DFT results

## Cs2NbCl4F2 (C2/m)
r²SCAN+rVV10 shifted to the HSE06 gap results
calculated E_onset − Eg: 0.63 eV
direct absorption onset at α = 10 μm⁻¹: 3.24 eV
absorption coefficient at 589 nm from direct transitions: 0.00 per μm
ideal solar cell efficiency for a 0.5 μm thick absorber with direct absorption only: 1.2 %